First-principles data

Q: What does DFT (LDA) give for polar orthorhombic Hf₀.₅Zr₀.₅O₂ whose cation sites are 6.25% Al and 3.12% Ti, with 1.56% of the O sites vacant to compensate (fully relaxed at zero stress, one Zr₁₅Hf₁₄Al₂TiO₆₃ special quasirandom structure, uniform switching path that exchanges the polar and spacer layers) (remark: the same calculation in r2SCAN+rVV10 missed its lab check; real films switch at far lower fields)?
A: The intrinsic coercive field from the path's steepest slope (forward) is 7.4 MV/cm and the intrinsic coercive field from the path's steepest slope (backward) is 5.9 MV/cm.

Q: What does DFT-r2SCAN give for Y on Zr's site next to a vacancy of O in HfZrO4 in Pc (on the O site with 1 Hf + 2 Zr neighbours at a mean 2.11 Å, net spin 1 μB at charge 0 and 0 μB at charge -1, in a metastable form at charge -1) (remark: the pair isn't bound at some charges; such energies were too low in their lab check)?
A: The vertical photoionization energy (electron release from charge -1) is 1.63 eV.